DFT results

We ran SevenNet-0 (machine-learned potential) on WHf4C5 (tungsten hafnium carbide) (space group R-3m, #166) and found that its modulus of rigidity (Hill average) is 122.5 GPa, its isotropic Young's modulus in the Voigt–Reuss–Hill (VRH) scheme is 319.2 GPa, its elastic constant C11 is 433.2 GPa, its elastic constant C12 is 178.7 GPa, its elastic constant C13 is 203.4 GPa and its elastic constant C33 is 389.1 GPa.
When aluminum orthotantalate (space group Pbcn, #60) (-0.5% biaxial strain in the (001) plane) is calculated with HSE06 hybrid DFT, the theoretical Eg (direct) is 4.960 eV.
We ran DFT (PBEsol) on RbOs2C6 (rubidium osmium carbide) (space group Fd-3m, #227) (on the lattice of RbOs2O6) and found that its net magnetization is 0.00 μ_B/atom.
When cristobalite-like germanium(IV) selenide (space group I-42d, #122) (-2.4% uniaxial strain along [100]) is calculated with PET-OMat-S (machine-learned potential), the atomic volume is 29.5 A^3/atom.
We ran PBE+D3(BJ) on ScSbSe2Te (space group R3m) (+0.75% uniaxial strain along [1-100]) and found that its avg. transverse strain εT is -0.206 %.
We ran rev-vdW-DF2 on ordered Sn0.25Ge0.75Se (space group Pm, #6) (+1.5% biaxial strain in the (001) plane) (remark: doubtful) and found that its average electron effective mass is 0.39 m₀.
When V2NbMoO8 (vanadium niobium molybdenum oxide) (space group Cmmm, #65) is calculated with MS2 (remark: doubtful: it includes the strain energy of another functional's geometry), the formation enthalpy is -2.51 eV/atom.
We ran DFT (PBE) on WMoO6 (space group P4mm) (-1% biaxial strain in the (001) plane) and found that its lowest q = 0 optical phonon frequency ν_opt (minus sign if imaginary) is -360.8 1/cm.
When the Co-Ni-Cu compound Co4Ni3Cu (space group Pmmm, #47) (-3% uniaxial strain along [010]) is calculated with PET-OMat-S (machine-learned potential), the strain energy is 4.808 meV/atom and the uniaxial stress σ (positive in tension) is -4.461 GPa.
We ran DFT (PBE) on Li2VScO4 (lithium vanadium scandium oxide) (space group P2/m, #10) and found that its ⟨dNN⟩ (Sc site, 6-fold coordination) is 2.106 Å.
When Nb3MoN4 (niobium molybdenum nitride) (space group Pm-3m, #221) is calculated with MACE-MPA-0 (machine-learned potential), the formation enthalpy is -0.71 eV/atom.
When a two-dimensional crystal of tungsten(IV) telluride is calculated with PET-MAD-S 1.6+D3(BJ) (machine-learned potential), the lowest q = 0 optical phonon frequency ν_opt (minus sign if imaginary) is 110.8 1/cm.
When germanium(II) sulfide (space group Fm-3m, #225) is calculated with r2SCAN+rVV10, the modulus of rigidity (Hill average) is 54.99 GPa, the isotropic Young's modulus in the Voigt–Reuss–Hill (VRH) scheme is 131.0 GPa, the ΔE (vs. Pnma phase) is 99.30 meV/atom, the Poisson's ratio from the Hill-averaged bulk and shear moduli is 0.191, the polycrystalline longitudinal elastic wave velocity vl is 5.662 km s⁻¹ and the transverse elastic wave velocity in the polycrystal is 3.500 km s⁻¹.
When NiHgF3 (nickel mercury fluoride) (space group Pm-3m, #221) is calculated with DFT (PBEsol), the formation enthalpy is -1.20 eV/atom.
When the W-Co-Al compound WCoAl2 (space group P4/mmm, #123) is calculated with DFT (PBEsol), the B0 is 198 GPa.
When L10 NiCu is calculated with DFT-LDA, the atomic volume is 10.4 A^3/atom.